Calculated properties

Formula & Symmetry & Case & Functional & Result & experiment \\
\hline
tetragonal Ti$_2$Li & I4/mmm & on the lattice of Ti2Ag & HISS & lowest optical phonon at the zone centre (negative if imaginary) 257.9 cm⁻¹ & - \\
BaCaAg2As2 & P-3m1 & - & GGA-PBEsol & lowest optical phonon at the zone centre (negative if imaginary) 28.97 cm⁻¹ & - \\
tetragonal Sr$_4$ZnMg & P4/mmm & - & GGA-PBEsol & lowest optical phonon at the zone centre (negative if imaginary) 41.76 cm⁻¹ & - \\
tetragonal MnCo$_3$Ga$_4$ & P4/mmm & - & MACE-MPA-0 (machine-learned potential) & lowest optical phonon at the zone centre (negative if imaginary) 81.85 cm⁻¹ & - \\
monoclinic NaAlSe$_2$S & Cm & - & SG4 & lowest optical phonon at the zone centre (negative if imaginary) -146.7 cm⁻¹ & - \\
orthorhombic Ga$_4$As$_3$Sb & Amm2 & - & GGA-PBEsol & lowest optical phonon at the zone centre (negative if imaginary) 44.66 cm⁻¹; mean lattice thermal conductivity at 300 K 20.51 W/(m K); mean lattice thermal conductivity at 300 K with a single isotope of each element 20.85 W/(m K) & - \\
tetragonal BaO$_2$ & I4/mmm & -0.75% uniaxial strain along [001] & r2SCAN+D3(BJ)-ATM & lowest optical phonon at the zone centre (negative if imaginary) 171.2 cm⁻¹; mean electronic relative permittivity 3.381; long-wavelength refractive index (mean over directions) 1.839; birefringence (extraordinary less ordinary index) 0.087 & unstrained BaO2 (I4/mmm): refractive index = 1.775 (at 589 nm, middle principal value) \\
trigonal Pb$_2$SnSe$_2$Te & P$\bar{3}$m1 & +3% biaxial strain in the (10-10) plane & GGA-PBEsol & lowest optical phonon at the zone centre (negative if imaginary) -35.87 cm⁻¹ & - \\
triclinic GaCl$_2$I & P$\bar{1}$ & at 2 GPa & LDA & lowest optical phonon at the zone centre (negative if imaginary) 42.18 cm⁻¹ & - \\
rhombohedral K$_5$H$_4$F & R$\bar{3}$m & +2.4% shear strain between [0001] and [11-20] & GGA-PBEsol & lowest optical phonon at the zone centre (negative if imaginary) 49.09 cm⁻¹ & - \\
tetragonal Ba$_5$In & P4/mmm & +2.4% biaxial strain in the (100) plane, other dimensions held & GGA-PBEsol & lowest optical phonon at the zone centre (negative if imaginary) 22.61 cm⁻¹ & - \\
cubic NaLuRuH$_6$ & F$\bar{4}$3m & +4.5% shear strain between [110] and [001] & GGA-PBEsol & lowest optical phonon at the zone centre (negative if imaginary) 132.5 cm⁻¹; mean electronic relative permittivity 5.631; long-wavelength refractive index (mean over directions) 2.373 & - \\